Simulation summary

According to revPBE, InGa3As2Sb2 (space group Pm) (+1.12% shear strain between [001] and [010]) (remark: doubtful) has a mean density of states in a window of roughly ±0.2 eV centred on E_F of 0.060 states/eV per atom.